Computed values

crystal	symmetry	system	method	remark	result	expt.
monoclinic AgAu2Al3O6	C2/m, monoclinic	-	r2SCAN	-	bulk modulus B 186 GPa	-
cubic Ir2ZnAl	Fm-3m, cubic	(110) surface plane	RPBE	-	energy of adsorption of CO (GGA-RPBE) -2.08 eV	-
CuVO4	Imma	-	r2SCAN+U+rVV10	-	elongation of the equilibrium morphology 1.1; flatness of the equilibrium crystal shape 2.74; dominant facet family's share of the equilibrium crystal shape (ECS) area 51 %; weighted surface energy of the Wulff shape 0.62 J/m2; E_f of a 5 nm nanoparticle -1.433 eV atom⁻¹; sphericity of the Wulff shape 0.77	-
Ir4B3	Immm	-	r2SCAN	-	theoretical band gap 0.00 eV	-
monoclinic Mg2ReN3	C2/m, monoclinic	-	r2SCAN	-	volume per atom 9.9 Å^3/atom	-
hexagonal Hf3GeB4	P-6m2, hexagonal	-	PBEsol	-	theoretical band gap 0.00 eV	-
monoclinic NaBiTiO4	P2/c, monoclinic	-	r2SCAN+rVV10	-	electron effective mass 0.78 m0	-
trigonal Li3Y4Mg29	P3m1, trigonal	-	r2SCAN	-	heat of formation 0.01 eV atom⁻¹	-
rutile GeO2	P42/mnm	(100) surface	HSE06, as a correction to r2SCAN+rVV10	-	HSE06 ionization potential 9.57 eV; HSE06 electron affinity 5.76 eV	-
Pb4Ru4O13	F-43m	element: O	the filling of voids (a learned potential's choice of filling)	-	moles of O atoms taken up per mole of host formula units 1	-
rhombohedral InGaTe2	R3m, rhombohedral	-	r2SCAN+rVV10	-	heat of formation -0.27 eV atom⁻¹	-
triclinic K7Ga9S16	P-1, triclinic	-	r2SCAN+rVV10	-	bulk modulus B 33 GPa	-
monoclinic CrSnF7	P21/c, monoclinic	-	r2SCAN	-	largest local moment 2.38 μB; saturation magnetization 0.00 T; min(E_non-FM) − E_FM -14 meV per magnetic atom	-
monoclinic Ge2SiO6	C2/m, monoclinic	(100) surface plane, against: GaAs	r2SCAN+rVV10	-	semi-local DFT ionization potential (IP) 8.86 eV; electron affinity (semilocal DFT) 4.73 eV	-
trigonal Li19Ga8C48	P-3m1, trigonal	-	r2SCAN+rVV10	-	density 2.79 g/cc; formation energy ΔE_cp relative to the most competing phases 16 meV atom⁻¹; cohesive energy of the solid 5.76 eV atom⁻¹; N(E_F) 0.15 per eV per atom	-
BaAsO3	P21/c	-	r2SCAN	-	shear modulus G 14 GPa; tensile modulus 37 GPa	-
Ba2Fe2SiO7	P21	-	r2SCAN+U	-	bulk modulus B 88 GPa	-
Ti2Os3Ge	P-3m1	(10-11) surface	r2SCAN	-	E_surf 3.02 J/m2	-
orthorhombic TiTa3Pt8	Amm2, orthorhombic	-	r2SCAN	-	volume per atom 15.9 Å^3/atom	-
cubic Mn7Co16OsSi8	Fm-3m, cubic	-	r2SCAN	-	net spin moment 1.28 μB/atom	-
Si-wadeite (K2Si4O9)	-	(10-10) surface plane	band alignment in G0W0 (on r2SCAN's bands)	a learned potential puts a cut that couldn't be used 0.23 J/m² lower	ionisation potential of the most stable crystal face from one-shot GW 8.61 eV; EA (G0W0, most stable surface) 0.27 eV	-
orthorhombic In3TaO7	C2221, orthorhombic	-	HSE06	-	theoretical band gap 2.77 eV	-
monoclinic PtSn2Se2	P21/c, monoclinic	spin-unpolarized	r2SCAN+rVV10	-	heat of formation -0.53 eV atom⁻¹	-
SrLaZnSbO6	P21	-	r2SCAN	-	density 6.60 g/cc; formation energy ΔE_cp relative to the most competing phases -4 meV atom⁻¹; cohesive energy of the solid 5.24 eV atom⁻¹	-
hexagonal Cd4Te3Se	P63mc, hexagonal	(10-10) surface plane	r2SCAN	-	E_surf 0.24 J/m2	-
Ta2HS	P4/nmm	-	r2SCAN+rVV10	-	volume per atom 13.0 Å^3/atom	-
hexagonal SrBe3O4	P-62c, hexagonal	-	r2SCAN	-	density 3.65 g/cc; formation energy ΔE_cp relative to the most competing phases -10 meV atom⁻¹; cohesive energy of the solid 6.06 eV atom⁻¹	-
AsTe3	R-3	-	r2SCAN+rVV10	-	heat of formation 0.14 eV atom⁻¹	-
triclinic Pb2Mn5O12	P-1, triclinic	-	r2SCAN+rVV10	-	shear modulus G 37 GPa; tensile modulus 96 GPa	-
tetragonal PdCu6Au5	P4/mmm, tetragonal	(106) surface plane	r2SCAN	-	E_surf 1.23 J/m2	-
hexagonal MnFeAs	P-62m, hexagonal	-	r2SCAN	-	largest local moment 3.74 μB; saturation magnetization 0.00 T; magnitude of the spin polarisation P at the Fermi energy 0.00 %; min(E_non-FM) − E_FM -5 meV per magnetic atom	MnFeAs (P4/nmm): ordered moment 3.6 μB (for Mn, neutron diffraction)
tetragonal FeCoAl2	P4/mmm, tetragonal	-	r2SCAN	-	net spin moment 0.21 μB/atom	-